Simulation summary

| crystal | case | functional | remark | minimum Be-As bond distance at the defect site [Å] | bond length r(Li–Be) in the defect centre [Å] |
|---|---|---|---|---|---|
| gallium arsenide (GaAs) | defect pair of beryllium replacing gallium and a lithium interstitial defect, trigonal C_3v center, charge q = 0 | RPBE at r²SCAN's lattice | may depend on the cell's size and k-points | 2.226 | 2.416 |